First-principles data

- HfZrS$_{3}$Te (P2/m), substitutional scandium on the hafnium site ($\mathrm{Sc_{Hf}}$) (4-fold site), 1-in-4 replacement: r2SCAN+D3(BJ) cell length a 6.445 Å, b 3.698 Å, length of lattice vector c 12.64 Å, mean dopant–neighbour distance over the 4 closest atoms 2.572 Å, change in cell volume per atom 0.085 %
- Au$_{3}$In$_{2}$Sb (C2/m), neutral antimony-on-gold antisite defect ($\mathrm{Sb_{Au}}$) (site 2 of 2), 36 atoms per supercell: HSE06 hybrid DFT near-Fermi-level density of states (DOS, window half-width ≈ 0.4 eV) 0.321 states/eV per atom
- Mg$_{2}$AgGaSe$_{4}$ (I$\bar{4}$2m), (100) facet, t$_{film}$ = 11.9 Å: HISS calculated band gap 2.28 eV
- CsAgZrF$_{6}$ (P312), neutral fluorine interstitial ($\mathrm{F_{i}}$), 27 atoms per supercell: r2SCAN meta-GGA calculated widest DOS gap near the Fermi level E$_{F}$ 3.776 eV, calculated E$_{gap}$ (HOMO-LUMO) 0.389 eV
- LaIrZn (P$\bar{6}$m2), (11$\bar{2}$0) facet, t$_{film}$ = 6.5 Å: r2SCAN meta-GGA near-Fermi-level density of states (DOS, window half-width ≈ 0.2 eV) 0.418 states/eV per atom
- PbZnTe$_{2}$, neutral tellurium-site vacancy ($\mathrm{V_{Te}}$) (next to 3 Pb) in a sheet, relative to the pure elements, supercell of 36 atoms: optPBE-vdW (remark: doubtful: it includes the strain energy of another functional's geometry) formation energy 1.50 eV
- PbTe (Cmcm), Bi substituting for Te, 1 in 16: r2SCAN meta-GGA (remark: doubtful: it includes the strain energy of another functional's geometry) energy of substitution 1.46 eV
- KRuO$_{3}$ (P2$_{1}$/c): DFT (PBEsol) (remark: doubtful: the cell isn't fully relaxed) atomic volume 19.6 Å³ per atom
- Rh$_{2}$PdSi$_{2}$ (P4/mbm): r2SCAN meta-GGA near-Fermi-level density of states (DOS, window half-width ≈ 0.2 eV) 0.365 states/eV per atom
- V2WMoS8 (P3m1), neutral V interstitial, 36-atom cell: r2SCAN+D3(BJ) (remark: doubtful) maximum host-atom displacement 1.385 Å
- CoNiAu2Sn8 (I4/mmm): BLYP (remark: doubtful) energy relative to the composition-weighted average of NiAuSn$_{4}$ and CoAuSn$_{4}$ in their P4/mmm forms -0.086 meV per atom
- ZrTaNbN (P4mm): PBEsol+DMFT maximum PM-phase persistent d-shell moment 0.126 Bohr magnetons, largest instantaneous d-shell moment m$_{inst}$ 1.733 Bohr magnetons, mass enhancement factor 1.053
- Pb$_{2}$CdS$_{3}$ (P$\bar{3}$m1), substitutional bromine on the sulfur site ($\mathrm{Br_{S}}$) (next to 3 Cd and 3 Pb), 1-in-27 replacement: MS0 (remark: doubtful: it includes the strain energy of another functional's geometry) energy of substitution 0.39 eV
- FeNiTe (P$\bar{3}$m1): r2SCAN+rVV10 (remark: doubtful: differences from other cells or methods may come from unequal k-meshes, smearings or other settings) maximum site-projected spin moment 2.940 Bohr magnetons
- 3R-AgInO$_{2}$, substitutional rhodium on the silver site ($\mathrm{Rh_{Ag}}$), 1-in-7 replacement: DFT (PBEsol) total spin moment per cell 2.074 Bohr magnetons
- Fe$_{4}$CoB$_{2}$Si (Fmmm): PBEsol+DMFT maximum PM-phase persistent d-shell moment 0.962 Bohr magnetons, largest instantaneous d-shell moment m$_{inst}$ 1.943 Bohr magnetons
- CsVSe2 (C2/c), (001) surface, 10.6 Å film: DFT-LDA electron affinity 3.54 eV
- ZrCuGa (P$\bar{6}$m2), substitutional scandium on the zirconium site ($\mathrm{Sc_{Zr}}$) (site 1 of 2), 1-in-12 replacement: HSE06 hybrid DFT near-Fermi-level density of states (DOS, window half-width ≈ 0.4 eV) 0.327 states/eV per atom
- CaPuO$_{4}$ (R$\bar{3}$m), (11$\bar{2}$0) facet, t$_{film}$ = 7.7 Å: SevenNet-l3i5 (machine-learned potential) surface energy γ 0.57 J m⁻²
- K$_{4}$Cu$_{2}$AsSb (Amm2), neutral potassium-site vacancy ($\mathrm{V_{K}}$) (site 2 of 2), 32 atoms per supercell: r2SCAN+D3(BJ)-ATM (remark: doubtful: the moment doesn't fit the electron count, so bands are partly filled on this k-mesh) calculated widest DOS gap near the Fermi level E$_{F}$ 1.261 eV, calculated E$_{gap}$ (HOMO-LUMO) 0.000 eV
- MgY$_{2}$HfO$_{6}$ (R3): sX-LDA calculated widest DOS gap near the Fermi level E$_{F}$ 6.037 eV, calculated E$_{gap}$ (HOMO-LUMO) 6.037 eV
- In$_{3}$AlSb$_{4}$ (R3m): HSE06 hybrid DFT (remark: doubtful: it includes the strain energy of another functional's geometry) ΔH$_{f}$ -0.23 eV per atom
- BaRuPtO$_{6}$ (P312), (11$\bar{2}$0) facet, t$_{film}$ = 5.3 Å: r2SCAN meta-GGA calculated smallest valence-to-conduction band gap at the same k-point 0.602 eV
- Ti$_{3}$Cu$_{4}$Al$_{2}$ (P$\bar{3}$m1): DFT (PBEsol) incompressibility 141 GPa